First-principles data

Calculations on Na2Cu2MgSi2Se6 (C2, monoclinic) with r²SCAN+rVV10 yield a formation energy from the elements of -0.8 eV per atom.